Crystal & Symmetry & Case & Functional & Substitution energy E$_{sub}$ [eV] \\
\hline
Mo1 Ni2 Si3 & R3m, rhombohedral & As-on-Si substitution (site 2 of 3), on 1 of 12 sublattice sites & SevenNet-l3i5 (machine-learned potential) & 0.57 \\